Simulation summary

Within ωB97X-D3(BJ), the ligand-exchange reaction BHCl2 + BH3 → BH2Cl + BH2Cl in the gas phase is found to have a B-Cl distance (reacting bond in the first reactant) of 1.74 Å, a B-Cl Mayer bond order (reacting bond in the first reactant) of 1.32, a Hirshfeld charge on the B in the first reactant of 0.16 e, a B-H distance (reacting bond in the second reactant) of 1.20 Å, a B-H Mayer bond order (reacting bond in the second reactant) of 0.98 and a Hirshfeld charge on the B in the second reactant of 0.18 e.
the reactant complex of the gas-phase addition Nb((CH3)3CN)(N(CH3)2)3 + BCl3 → Nb(BCl2NC(CH3)3)(N(CH3)2)3Cl (spin singlet) was studied in ωB97X-D3(BJ), where its B-Cl distance (bond that the reaction breaks) equals 1.89 Å, its B-Cl Mayer bond order (bond that the reaction breaks) equals 0.95, its Nb-Cl distance (bond that the reaction forms) equals 2.78 Å, its Nb-Cl Mayer bond order (bond that the reaction forms) equals 0.40, its B-N distance (bond that the reaction forms) equals 3.90 Å and its B-N Mayer bond order (bond that the reaction forms) equals 0.00.
Within ωB97X-D3(BJ), the transition state of the gas-phase ligand exchange InCl3 + BBr3 → InBrCl2 + BBr2Cl (singlet path, step 2 of 2) is found to have a B-Cl distance (bond that the reaction forms) of 1.84 Å and a B-Cl Mayer bond order (bond that the reaction forms) of 1.02.